First-principles data

* CaMgZnAs$_{2}$ (space group P3m1, trigonal): Boltzmann equation in r²SCAN wave-like tunneling fraction of the lattice thermal conductivity at 300 K from the Boltzmann transport equation with r2SCAN 2.35 %, max/min LTC anisotropy at 300 K (DFT-r2SCAN + BTE) 1.49, r2SCAN phonon thermal conductivity κ$_{ph}$ in the direction of poorest heat conduction at 300 K 3.23 W/(m·K), ⟨Γ/ω⟩ (phonon BTE, r2SCAN, 300 K) 1.27 %, mean κ$_{lat}$ at T = 300 K obtained by solving the phonon Boltzmann equation with r2SCAN force constants 4.28 W/(m·K)
* Cu2S (space group P43212): Boltzmann equation in r²SCAN wave-like tunneling fraction of the lattice thermal conductivity at 300 K from the Boltzmann transport equation with r2SCAN 20.67 %, max/min LTC anisotropy at 300 K (DFT-r2SCAN + BTE) 1.34, smallest eigenvalue of the κ$_{L}$ tensor at 300 K (r2SCAN-BTE) 0.89 W/(m·K), ⟨Γ/ω⟩ (phonon BTE, r2SCAN, 300 K) 6.34 %, mean κ$_{lat}$ at T = 300 K obtained by solving the phonon Boltzmann equation with r2SCAN force constants 1.09 W/(m·K); vs observed: Cu2S (phase not stated): thermal conductivity 0.418 W/(m K) (293.2 K)
* In$_{2}$GeSe (space group I-42d, tetragonal): Boltzmann equation in r²SCAN+rVV10 wave-like tunneling fraction of the lattice thermal conductivity at 300 K from the Boltzmann transport equation with r2SCAN 1.69 %, max/min LTC anisotropy at 300 K (DFT-r2SCAN + BTE) 1.06, smallest eigenvalue of the κ$_{L}$ tensor at 300 K (r2SCAN-BTE) 6.15 W/(m·K), ⟨Γ/ω⟩ (phonon BTE, r2SCAN, 300 K) 1.58 %, mean κ$_{lat}$ at T = 300 K obtained by solving the phonon Boltzmann equation with r2SCAN force constants 6.38 W/(m·K)
* Ca$_{3}$SiO$_{5}$ (space group P6$_{3}$mc, hexagonal): Boltzmann equation in r²SCAN wave-like tunneling fraction of the lattice thermal conductivity at 300 K from the Boltzmann transport equation with r2SCAN 11.49 %, max/min LTC anisotropy at 300 K (DFT-r2SCAN + BTE) 1.01, smallest eigenvalue of the κ$_{L}$ tensor at 300 K (r2SCAN-BTE) 3.54 W/(m·K), ⟨Γ/ω⟩ (phonon BTE, r2SCAN, 300 K) 2.50 %, κ$_{l}$,avg at T = 300 K (r²SCAN) 3.55 W/(m·K)
* Na3SbO4 (space group P2/c): Boltzmann equation in r²SCAN+rVV10 wave-like tunneling fraction of the lattice thermal conductivity at 300 K from the Boltzmann transport equation with r2SCAN 9.36 %, max/min LTC anisotropy at 300 K (DFT-r2SCAN + BTE) 1.56, smallest eigenvalue of the κ$_{L}$ tensor at 300 K (r2SCAN-BTE) 3.05 W/(m·K), ⟨Γ/ω⟩ (phonon BTE, r2SCAN, 300 K) 2.39 %, r²SCAN+rVV10 κ$_{l}$,avg at T = 300 K 3.9 W/(m·K)
* Y3InN2 (space group P63/mmc): Boltzmann equation in r²SCAN wave-like tunneling fraction of the lattice thermal conductivity at 300 K from the Boltzmann transport equation with r2SCAN 2.43 %, mean relative phonon linewidth at 300 K (r2SCAN) 2.0 %
* MgBe$_{2}$Se$_{3}$ (space group Cc, monoclinic): Boltzmann equation in r²SCAN wave-like tunneling fraction of the lattice thermal conductivity at 300 K from the Boltzmann transport equation with r2SCAN 0.98 %, max/min LTC anisotropy at 300 K (DFT-r2SCAN + BTE) 1.06, r2SCAN phonon thermal conductivity κ$_{ph}$ in the direction of poorest heat conduction at 300 K 18.9 W/(m·K), ⟨Γ/ω⟩ (phonon BTE, r2SCAN, 300 K) 0.60 %, mean κ$_{lat}$ at T = 300 K obtained by solving the phonon Boltzmann equation with r2SCAN force constants 19.37 W/(m·K)
* YZnPO (space group P4/nmm): Boltzmann equation in r²SCAN wave-like tunneling fraction of the lattice thermal conductivity at 300 K from the Boltzmann transport equation with r2SCAN 2.00 %, max/min LTC anisotropy at 300 K (DFT-r2SCAN + BTE) 2.30, smallest eigenvalue of the κ$_{L}$ tensor at 300 K (r2SCAN-BTE) 4.19 W/(m·K), ⟨Γ/ω⟩ (phonon BTE, r2SCAN, 300 K) 2.00 %, κ$_{l}$,avg at T = 300 K (r²SCAN) 7.8 W/(m·K)
* HgSnAs2 (space group I-42d): Boltzmann equation in r²SCAN+rVV10 wave-like tunneling fraction of the lattice thermal conductivity at 300 K from the Boltzmann transport equation with r2SCAN 8.92 %, ⟨Γ/ω⟩ (phonon BTE, r2SCAN, 300 K) 2.55 %
* tetragonal AgInSe$_{2}$: Boltzmann equation in r²SCAN+rVV10 wave-like tunneling fraction of the lattice thermal conductivity at 300 K from the Boltzmann transport equation with r2SCAN 20.19 %, max/min LTC anisotropy at 300 K (DFT-r2SCAN + BTE) 1.03, smallest eigenvalue of the κ$_{L}$ tensor at 300 K (r2SCAN-BTE) 0.57 W/(m·K), ⟨Γ/ω⟩ (phonon BTE, r2SCAN, 300 K) 6.18 %, r²SCAN+rVV10 κ$_{l}$,avg at T = 300 K 0.585 W/(m·K); vs observed: thermal conductivity 3 W/(m K) (298 K)
* SrTe$_{2}$ (space group I4/mcm, tetragonal): Boltzmann equation in r²SCAN wave-like tunneling fraction of the lattice thermal conductivity at 300 K from the Boltzmann transport equation with r2SCAN 5.67 %, maximum-to-minimum directional phonon thermal conductivity ratio at 300 K from the r²SCAN functional 1.19, r2SCAN phonon thermal conductivity κ$_{ph}$ in the direction of poorest heat conduction at 300 K 1.49 W/(m·K), mean relative phonon linewidth at 300 K (r2SCAN) 2.5 %, mean κ$_{lat}$ at T = 300 K obtained by solving the phonon Boltzmann equation with r2SCAN force constants 1.69 W/(m·K)
* CuInTeS (space group I212121): Boltzmann equation in r²SCAN wave-like tunneling fraction of the lattice thermal conductivity at 300 K from the Boltzmann transport equation with r2SCAN 1.58 %, max/min LTC anisotropy at 300 K (DFT-r2SCAN + BTE) 1.27, r2SCAN phonon thermal conductivity κ$_{ph}$ in the direction of poorest heat conduction at 300 K 4.52 W/(m·K), ⟨Γ/ω⟩ (phonon BTE, r2SCAN, 300 K) 2.28 %, mean κ$_{lat}$ at T = 300 K obtained by solving the phonon Boltzmann equation with r2SCAN force constants 5.24 W/(m·K)
* Ag$_{2}$InGaTe$_{4}$ (space group I-4, tetragonal): Boltzmann equation in r²SCAN wave-like tunneling fraction of the lattice thermal conductivity at 300 K from the Boltzmann transport equation with r2SCAN 4.49 %, max/min LTC anisotropy at 300 K (DFT-r2SCAN + BTE) 1.03, smallest eigenvalue of the κ$_{L}$ tensor at 300 K (r2SCAN-BTE) 1.67 W/(m·K), ⟨Γ/ω⟩ (phonon BTE, r2SCAN, 300 K) 3.99 %, κ$_{l}$,avg at T = 300 K (r²SCAN) 1.7 W/(m·K)
* chalcopyrite BeSnP$_{2}$: Boltzmann equation in r²SCAN wave-like tunneling fraction of the lattice thermal conductivity at 300 K from the Boltzmann transport equation with r2SCAN 0.38 %, maximum-to-minimum directional phonon thermal conductivity ratio at 300 K from the r²SCAN functional 1.12, r2SCAN phonon thermal conductivity κ$_{ph}$ in the direction of poorest heat conduction at 300 K 33.02 W/(m·K), mean relative phonon linewidth at 300 K (r2SCAN) 0.3 %, mean κ$_{lat}$ at T = 300 K obtained by solving the phonon Boltzmann equation with r2SCAN force constants 35.64 W/(m·K)
* ZnGaAsS (space group R3m, rhombohedral): Boltzmann equation in r²SCAN wave-like tunneling fraction of the lattice thermal conductivity at 300 K from the Boltzmann transport equation with r2SCAN 0.54 %, max/min LTC anisotropy at 300 K (DFT-r2SCAN + BTE) 1.02, smallest eigenvalue of the κ$_{L}$ tensor at 300 K (r2SCAN-BTE) 20.00 W/(m·K), ⟨Γ/ω⟩ (phonon BTE, r2SCAN, 300 K) 1.42 %, mean κ$_{lat}$ at T = 300 K obtained by solving the phonon Boltzmann equation with r2SCAN force constants 20.29 W/(m·K)
* CdCo2O4 (space group Fd-3m): Boltzmann equation in r²SCAN wave-like tunneling fraction of the lattice thermal conductivity at 300 K from the Boltzmann transport equation with r2SCAN 3.56 %, max/min LTC anisotropy at 300 K (DFT-r2SCAN + BTE) 1.00, smallest eigenvalue of the κ$_{L}$ tensor at 300 K (r2SCAN-BTE) 20.42 W/(m·K), mean relative phonon linewidth at 300 K (r2SCAN) 0.6 %, κ$_{l}$,avg at T = 300 K (r²SCAN) 20.42 W/(m·K)